Calculated properties

| Compound | System | Functional | Remark | Result |
|---|---|---|---|---|
| substrate-free ZrO$_{2}$ film 7 cation layers thick, cut parallel to the (112) plane of the tetragonal P42/nmc crystal | orientation given in the axes of a 3.6 × 3.6 × 5.2 Å cell, both faces clean | one-shot HSE06 on r2SCAN+rVV10 orbitals and geometries | not checked against measurements; the k-mesh can miss a band edge | χ (bulk CBM, two-surface average) 2.09 eV |
| freestanding (100)-oriented Hf$_{0.5}$Zr$_{0.5}$O$_{2}$ thin film 6 cation layers thick, cut from the ferroelectric orthorhombic Pca2_1 phase | P ∥ c, alternating Hf/Zr planes, 2 HCl(ads)/26 Å² on each face | r2SCAN+rVV10 | not checked against measurements; sensitive to the arrangement of H; the k-mesh can miss a band edge | electron affinity from the bulk CBM at the positive polar surface 4.20 eV; bulk-referenced electron affinity (negative polarization face) 4.44 eV |